Nb4Ru(11-20) (space group R-3m, No. 166) was studied in DFT (r2SCAN), where its surface energy γ equals 2.48 J m⁻².

Hf2TiN(010) (space group Immm, No. 71) was studied in DFT (r2SCAN), where its surface energy γ equals 2.02 J m⁻².

Y2Ir2Sn (space group P4/mbm) was studied in r²SCAN+rVV10, where its ΔHf equals -0.75 eV per atom.

Zr2NiCu(012) (space group P21/m, No. 11) (spin polarisation off) was studied in DFT (r2SCAN), where its work function Φ equals 3.78 eV.

Within DFT (r2SCAN), MnGa2 (space group P4/mmm, No. 123) is found to have a volumetric mass density of 6.60 g/cm^3, a signed distance to the hull of all other phases (positive above) of 19 meV atom⁻¹, an energy of cohesion of 3.13 eV per atom and a density of states at the Fermi energy of 0.50 per eV per atom.

magnesium telluride (MgTe) (space group F-43m, No. 216) was studied in DFT (r2SCAN), where its modulus of elasticity in shear equals 14 GPa and its E-modulus equals 37 GPa.

Mg6Al7 (space group R-3m, No. 166) was studied in linear response in r²SCAN, where its electron-phonon coupling parameter λel-ph equals 0.41.

Mg2CdZn2Se5 (space group Imm2) was studied in DFT (r2SCAN), where its κph,a (300 K, r2SCAN BTE) equals 8.20 W/(m K), its lattice thermal cond. κ_latt ∥ b (T = 300 K, r2SCAN, Boltzmann eq.) equals 5.11 W/(m K), its κph ∥ c (300 K, BTE, r2SCAN) equals 6.89 W/(m K), its κ-weighted median phonon MFP (r2SCAN, BTE, 300 K) equals 103.4 nm, its average lattice thermal conductivity κL at 300 K without isotope scattering (Boltzmann transport equation, r2SCAN) equals 6.97 W/(m K) and its four-phonon scattering fraction for heat-carrying modes at 300 K from the Boltzmann transport equation with r2SCAN equals 15.0 %.

V3MoO6 (space group R3, No. 146) was studied in r²SCAN+U+rVV10 (remark: without LO-TO splitting), where its highest-frequency Γ mode without LO–TO splitting equals 661 cm^-1.

Within DFT (r2SCAN), ThIr2Si2 (space group P4/nmm, No. 129) is found to have a modulus of elasticity in shear of 92 GPa and an E-modulus of 241 GPa.

tetragonal triiron boride (space group I-4, No. 82) was studied in DFT (r2SCAN), where its ΔHf equals -0.14 eV per atom.

Within r²SCAN+rVV10 with the gap of HSE06, with independent particles, Li2CdGeS4 (space group Pmn21, No. 31) is found to have a largest principal refractive index in the long-wavelength limit of 2.18 and a Wemple–DiDomenico oscillator energy of 6.9 eV.

Within r²SCAN+U, Reuss's bound at 300 K, Fe9O10 (space group P-1, No. 2) is found to have a Reuss bound on the bulk modulus at T = 300 K calculated with r²SCAN+U of 155.6 GPa.

AgGaTeSe (space group I212121, No. 24) was studied in G0W0@r²SCAN (with r²SCAN's spin-orbit coupling added), where its computed energy difference between the lowest direct and fundamental quasiparticle gaps (G₀W₀ including spin–orbit coupling) equals 0.00 eV.

Within hybrid DFT (HSE06), celestine (strontium sulfate) is found to have a computed minimum direct band gap of 8.28 eV.

U2IrC2 (space group I4/mmm, No. 139) was studied in DFT (r2SCAN), where its ΔHf equals -0.46 eV per atom.

Within DFT (r2SCAN), the (11-1) surface of K4GaAl2Si3O12Br (space group Cc) is found to have a surface energy γ of 0.91 J m⁻².

Within perturbation theory (r²SCAN), CdBeTe2 (space group I-42d, No. 122) is found to have an electronic relative permittivity εel provided to AMSET of 7.4.

SrZnSe2 (space group Pmn21) was studied in r²SCAN+rVV10, where its modulus of elasticity in shear equals 24 GPa and its E-modulus equals 62 GPa.

Ni3ZnC (space group Pm-3m) was studied in DFT (r2SCAN), where its computed energy band gap equals 0.00 eV.

BiAs2S4 (space group P1, No. 1) was studied in r²SCAN+rVV10, where its ΔHf equals -0.18 eV per atom.

NiAs-type nickel bismuthide was studied in r²SCAN, with independent particles, where its Im(ñ) of the film at 248 nm equals 2.45 and its Re(ñ) of the film at 248 nm equals 1.35.

AgCuHgGeTe4 (space group I-4, No. 82) was studied in r²SCAN+rVV10, where its volumetric mass density equals 6.64 g/cm^3, its signed distance to the hull of all other phases (positive above) equals 8 meV atom⁻¹ and its energy of cohesion equals 2.87 eV per atom.

Within DD-RSH-CAM with spin-orbit coupling, scheelite-type lutetium orthovanadate is found to have a computed DD-RSH-CAM direct–fundamental gap difference Eg,dir − Eg of 0.00 eV.